ωB97M-V without VV10//ωB97X-D3(BJ) run on gaseous Mo(PhEt)(CO)3, name: tricarbonyl(ethylbenzene)molybdenum finished: electric dipole moment = 5.85 D
rev-vdW-DF2//r2SCAN+rVV10 run on W(CO)₆ adsorbed on a bare anatase TiO₂(101) slab, adsorbed as the whole molecule, 0.86 per square nanometre (remark: not checked against measurements) finished: E_slab+ads − E_slab − E_ads,free = -0.61 eV
ωB97M-V//ωB97X-D3(BJ) run on homogeneous gas reaction WO₂Cl₂ + H₂ → W(OH)₂Cl₂ (addition route) finished: Eckart tunnelling factor κ for the highest singlet-path TS at 100 °C = 580, Eckart tunnelling factor κ for the highest singlet-path TS at 200 °C = 14, Eckart tunnelling factor κ for the highest singlet-path TS at 300 °C = 4.5, Eckart tunnelling factor κ for the highest singlet-path TS at 400 °C = 2.7
DD-RSH-CAM run on α-tellurium(IV) oxide (space group P4₁2₁2), S on the O site (SO) (remark: the host's gap may be too wide) finished: (0/+4) transition level above the valence band = 1.71 eV, (0/+4) transition level below the conduction band = 3.22 eV, (-2/0) transition level above the valence band = 3.66 eV, (-2/0) transition level below the conduction band = 1.27 eV
ωB97M-V//ωB97X-D3(BJ) run on breakup of the free Hf(OH)₂⁻ ion into separated Hf(OH) and OH⁻ fragments (remark: not checked against measurements) finished: ΔE_diss(0 K) = 4.01 eV
transition-state theory on r2SCAN+rVV10 run on Cu₂O(100) with 5.6×10¹⁴ cm⁻² bridging OH (copper native oxide model), reaction C6H11O* + H2O → C6H12O + OH* at a full inhibitor layer of 3-hexyne (bound by hexyne + H* → C6H11*; 2.8 per nm²), 1.43 nm² periodic slab, gas held at 10 Pa (remark: this method missed its lab check on layers' densities and losses; the adsorbed and transition states count from slightly different forms of the surface; the reference surface relaxed to a lower form) finished: log10 of the net rate per site in s⁻¹ at 150 °C, for this reaction in the absence of competing ones = -3.3, log10 of the net rate per site in s⁻¹ at 250 °C, for this reaction in the absence of competing ones = -2.5, log10 of the net rate per site in s⁻¹ at 350 °C, for this reaction in the absence of competing ones = -2.0, log10 of the net rate per site in s⁻¹ at 450 °C, for this reaction in the absence of competing ones = -1.7
LAK on r2SCAN geometries run on amorphous InGaZnO_x (In/Ga/Zn molar ratio 2/1/3), Zn atom (bonded to 4 O; 3.62 Å from the defect) at an O vacancy holding one H (charge -1; as H on metal; the missing O was bonded to 2 In, 1 Ga and 1 Zn; nearest metals In at 2.1 Å, Zn at 2.1 Å, Ga at 2.1 Å, In at 2.2 Å and Zn at 3.3 Å) (remark: such values missed their lab check; a learned potential made the glass; metals trap two of the electrons, and in HSE06 such forms are almost never as stable as charge +1; includes a lasting rearrangement of the glass) finished: ⁶⁷Zn quadrupole coupling constant (C_Q) = -22.0 MHz
binary-encounter-Bethe (BEB) theory on Hartree-Fock orbitals with an ωB97M-V threshold run on gaseous VCl3(NCO), name: trichloro(isocyanato)vanadium (remark: not checked against measurements; Hartree-Fock's electronic state may differ from DFT's) finished: total cross section for ionization by electron impact at 10 eV = 0.0266 Å², total cross section for ionization by electron impact at 12 eV = 0.165 Å², total cross section for ionization by electron impact at 15 eV = 1.06 Å², total cross section for ionization by electron impact at 20 eV = 4.32 Å², total cross section for ionization by electron impact at 30 eV = 9.27 Å², total cross section for ionization by electron impact at 50 eV = 13.7 Å²